Within PBEsol, the $\mathrm{W_{V}}$ defect in BaVS$_{2}$O$_{8}$ in No. 148 (1 in 4) is found to have an energy of substitution of 5.43 eV. A sheet of InSbSe3 in Cmc21 (1 layer) was studied in HISS, where its electron affinity χ equals 4.59 eV.